Compound	Method	Remark	Donor level (+1/0) above Ev [eV]	Donor ionization energy (+1/0) [eV]	(+1/0) charge transition level relative to the vacuum level [eV]	Acceptor ionization energy (0/-1) [eV]	Acceptor level (0/-1) below Ec [eV]	(0/-1) charge transition level relative to the vacuum level [eV]
Cl_ad on free-standing 1L 2H-MoS2 at ε_biax = −2%	r²SCAN+rVV10 + SOC	such values missed their lab check	0.12	1.81	-5.92	1.07	0.85	-4.96